C4HfZr4(001) slab (I4/m, No. 87), 9.3 Å film by PET-MAD-S 1.6 (machine-learned potential) => surface formation energy 1.90 J m-2
Au2In2La(100) slab (I4/mmm, No. 139), 8.7 Å film by MACE-MPA-0 (machine-learned potential) => surface formation energy 0.72 J m-2
La2Rh(11-20) slab (R-3m, No. 166), 10.6 Å film by HSE06 (remark: doubtful: it includes the strain energy of another functional's geometry) => surface formation energy 0.88 J m-2
PtAu4Ag (Cmc21), (010) surface, 14.8 Å film by rMS-RPBEl (remark: doubtful: it includes the strain energy of another functional's geometry) => surface formation energy 0.91 J m-2
B2CRh2Th(100) slab (I4/mmm, No. 139), 5.8 Å film by MACE-MPA-0 (machine-learned potential) => surface formation energy 1.93 J m-2
Au2CaCuIn3Y2(110) slab (Amm2, No. 38), 3.6 Å film by HSE06 (remark: doubtful: it includes the strain energy of another functional's geometry) => surface formation energy 1.09 J m-2
AsCaGeRu2(100) slab (I4mm, No. 107), 6.3 Å film by vdW-DF3-opt2 (remark: doubtful: it includes the strain energy of another functional's geometry) => surface formation energy 1.80 J m-2
CuGaHfPd(110) slab (F-43m, No. 216), 6.6 Å film by GGA-PBEsol => surface formation energy 1.76 J m-2